Computed values

| formula | space group | method | calculated Eg [eV] |
|---|---|---|---|
| Hf2Au3NaO6 | C2/m | r2SCAN | 2.04 |